Simulation summary

Ba2CaCu3F14 (barium calcium copper fluoride) (C2/c), at T = 300 K by r²SCAN -> Λ_median of heat-carrying phonons 13 nm, median group velocity of heat-carrying phonons 2.2 km/s, κ-weighted median phonon relaxation time 4.7 ps
Li4MoO5 (lithium molybdenum oxide) (P-1), at T = 300 K by r²SCAN -> wavenumber below which vibrational modes carry 50% of the heat current 74 cm-1, wavenumber below which vibrational modes carry 90% of the heat current 313 cm-1
YSeS (Immm), electrons by HSE06+SOC -> peak τ-scaled power factor σS²/τ at 300 K 44 ×10¹⁰ W/(m K² s), peak τ-scaled power factor σS²/τ at 600 K 91 ×10¹⁰ W/(m K² s), peak τ-scaled power factor σS²/τ at 900 K 120 ×10¹⁰ W/(m K² s)
Cs2CeI2Br4 (I4/mmm) by r²SCAN+rVV10 (remark: has imaginary modes) -> upper limit of the phonon spectrum 221 cm-1, maximum ωLO(Γ) 221 cm-1
Ba2Sr3CaS6 (barium strontium calcium sulfide) (C2/m) by r²SCAN+rVV10 (remark: without LO-TO splitting) -> highest Γ-point phonon frequency 254 cm-1
KTlHgSnTe4 (I222), at 300 K by r²SCAN+rVV10 -> wavenumber below which vibrational modes carry 50% of the heat current 20 cm-1, wavenumber below which vibrational modes carry 90% of the heat current 62 cm-1
AgInCr4Se8 (silver indium chromium selenide) (F-43m) by r²SCAN -> E_f -0.78 eV/atom
Ca7H12Cl2 (P-6), n-type conduction by HSE06+SOC -> thermoelectric power (TEP) at 900 K with doping of 1e+18 per cubic centimetre -803 μV K⁻¹, thermoelectric power (TEP) at 900 K with doping of 1e+19 per cubic centimetre -604 μV K⁻¹, thermoelectric power (TEP) at 900 K with doping of 1e+20 per cubic centimetre -407 μV K⁻¹, thermoelectric power (TEP) at 900 K with doping of 1e+21 per cubic centimetre -215 μV K⁻¹
K2Pu2O7 (C2/c) by r²SCAN -> upper limit of the phonon spectrum 818 cm-1, maximum ωLO(Γ) 817 cm-1, centroid of the phonon DOS 278 cm-1, equivalent Debye temperature for the first phonon frequency moment 533 K, largest phonon band gap 39 cm-1, vibrational energy at 0 K 51.7 meV/atom
BiS2 (bismuth sulfide) (C2/m), holes by r²SCAN+SOC (remark: The undoped crystal's own electrons and holes change the coefficient by 10 μV/K or more up to 10¹⁸ per cm³ at 900 K, and the second set's often at heavier doping and lower temperature too. Those values hang on the gap, and on giving electrons and holes the same relaxation time. r2SCAN usually makes a gap too narrow. HSE06 gives these bands a gap of 1.23 eV) -> thermoelectric power (TEP) at 600 K with doping of 1e+18 per cubic centimetre 650 μV K⁻¹, thermoelectric power (TEP) at 600 K with doping of 1e+19 per cubic centimetre 453 μV K⁻¹, thermoelectric power (TEP) at 600 K with doping of 1e+20 per cubic centimetre 263 μV K⁻¹, thermoelectric power (TEP) at 600 K with doping of 1e+21 per cubic centimetre 99 μV K⁻¹
Y2HfO5 (yttrium hafnium oxide) (Cmcm), n-type conduction by r²SCAN+SOC -> thermoelectric power (TEP) at 300 K with doping of 1e+18 per cubic centimetre -412 μV K⁻¹, thermoelectric power (TEP) at 300 K with doping of 1e+19 per cubic centimetre -220 μV K⁻¹, thermoelectric power (TEP) at 300 K with doping of 1e+20 per cubic centimetre -72 μV K⁻¹
ZnSi64 (zinc silicide) (P-43m), at T = 300 K by r²SCAN -> frequency at which the normalised accumulated lattice thermal conductivity for 100 nm crystallites reaches 50% 152 cm-1, frequency at which the normalised accumulated lattice thermal conductivity for 100 nm crystallites reaches 90% 306 cm-1
Ca5N2S2 (C2/m), at T = 300 K by r²SCAN -> phonon thermal conductivity 4.0 W/m·K, κL (isotopically pure) 4.0 W/m·K, lattice contribution to the thermal conductivity with 100 nm grains 2.9 W/m·K, thermal diffusivity of the lattice 2.3 mm²/s, CV per unit volume 1.78 MJ/(m³ K), heat-capacity-weighted anharmonic phonon linewidth as a percentage of frequency 3.2
YBi(PO4)2 (I-4m2), electrons by HSE06+SOC -> thermoelectric power (TEP) at 300 K with doping of 1e+18 per cubic centimetre -607 μV K⁻¹, thermoelectric power (TEP) at 300 K with doping of 1e+19 per cubic centimetre -410 μV K⁻¹, thermoelectric power (TEP) at 300 K with doping of 1e+20 per cubic centimetre -222 μV K⁻¹, thermoelectric power (TEP) at 300 K with doping of 1e+21 per cubic centimetre -96 μV K⁻¹
SrCaZnAsP (Cmc21), n-type conduction by r²SCAN+SOC -> highest power factor normalised by the relaxation time at 300 K with a Seebeck coefficient of magnitude no less than 100 microvolts per K 4.0 ×10¹⁰ W/(m K² s), highest power factor normalised by the relaxation time at 600 K with a Seebeck coefficient of magnitude no less than 100 microvolts per K 12 ×10¹⁰ W/(m K² s), highest power factor normalised by the relaxation time at 900 K with a Seebeck coefficient of magnitude no less than 100 microvolts per K 23 ×10¹⁰ W/(m K² s)
BaSn2O3 (barium tin oxide) (Cmcm), at T = 300 K by r²SCAN -> Λ_median of heat-carrying phonons 5.6 nm, median group velocity of heat-carrying phonons 1.8 km/s, κ-weighted median phonon relaxation time 4.1 ps